Q: What does PBEsol on HSE06 bands with spin–orbit coupling give for free carriers (electrons) in HfZrO4 in P21 (remark: Along at least one direction, the mobility isn't converged)?
A: The effective density of states at 300 K is 25 ×10¹⁹ per cm³, the modelled Seebeck coefficient at 1e18 per cm3 at 300 K is -630 μV/K, the modelled highest power factor at 300 K is 5.3 μW/(cm K²), the electronic permittivity is 4.60, the static permittivity is 24.9 and the highest phonon energy is 98 meV.

Q: What does PBEsol on HSE06 bands give for hole transport in 3R-MoSe2 (remark: The mobility isn't shown to be converged with the carriers' mesh of wavevectors)?
A: The effective density of states at 300 K is 2.0 ×10¹⁹ per cm³, the modelled Seebeck coefficient at 1e18 per cm3 at 300 K is 430 μV/K, the modelled highest power factor at 300 K is 18 μW/(cm K²), the electronic permittivity is 12.0, the static permittivity is 12.4 and the highest phonon energy is 43 meV.

Task: estimate the PBEsol on HSE06 bands result for hole transport in orthorhombic BeSiN2 in Pna21 (remark: Along at least one direction, the mobility isn't converged).
Answer: effective density of states at 300 K 8.2 ×10¹⁹ per cm³, modelled Seebeck coefficient at 1e18 per cm3 at 300 K 570 μV/K, modelled highest power factor at 300 K 41 μW/(cm K²), electronic permittivity 4.10, static permittivity 8.3 and highest phonon energy 137 meV

Q: What does PBEsol on HSE06 bands give for hole transport in HfSiO4 in I41/amd (remark: Along at least one direction, the mobility isn't converged; The power factor isn't converged with the carriers' mesh of wavevectors)?
A: The effective density of states at 300 K is 17 ×10¹⁹ per cm³, the modelled Seebeck coefficient at 1e18 per cm3 at 300 K is 590 μV/K, the modelled highest power factor at 300 K is 3.9 μW/(cm K²), the electronic permittivity is 3.50, the static permittivity is 12.3 and the highest phonon energy is 138 meV.

Task: estimate the PBEsol on HSE06 bands with spin–orbit coupling result for electrons in scheelite SrWO4 in I41/a (remark: The conductivity mass isn't shown to be converged with the carriers' mesh of wavevectors; Along at least one direction, the mobility isn't converged; The power factor isn't converged with the carriers' mesh of wavevectors; At their thermal speed the carriers would travel less than 0.5 nm between collisions, so transport in bands, which the calculation assumes, doesn't hold).
Answer: effective density of states at 300 K 18 ×10¹⁹ per cm³, modelled Seebeck coefficient at 1e18 per cm3 at 300 K -610 μV/K, electronic permittivity 3.20, static permittivity 9.3 and highest phonon energy 114 meV

Task: estimate the PBEsol on HSE06 bands result for holes in 3R-WS2 in R3m (remark: The mobility isn't shown to be converged with the carriers' mesh of wavevectors).
Answer: effective density of states at 300 K 1.2 ×10¹⁹ per cm³, modelled Seebeck coefficient at 1e18 per cm3 at 300 K 390 μV/K, modelled highest power factor at 300 K 31 μW/(cm K²), electronic permittivity 10.0 and static permittivity 10.0

Task: estimate the PBEsol on HSE06 bands result for free carriers (electrons) in wurtzite-derived Zn2PN3 (remark: Along at least one direction, the mobility isn't converged).
Answer: effective density of states at 300 K 0.50 ×10¹⁹ per cm³, modelled Seebeck coefficient at 1e18 per cm3 at 300 K -310 μV/K, modelled highest power factor at 300 K 7.1 μW/(cm K²), electronic permittivity 4.80, static permittivity 10.4 and highest phonon energy 137 meV